| Crystal | System | Functional | Shortest Ru-N distance (centre to ligand) [Å] | Longest Ru-N distance (centre to ligand) [Å] | Intrinsic atomic orbital charge on the central Ru [e] | Bader charge on the central Ru [e] |
|---|---|---|---|---|---|---|
| gaseous Ru(iPr-amd)2 | iPr-amd: N,N'-diisopropylacetamidinato | PBE0-D3(BJ) | 2.071 | 2.082 | 0.68 | 0.98 |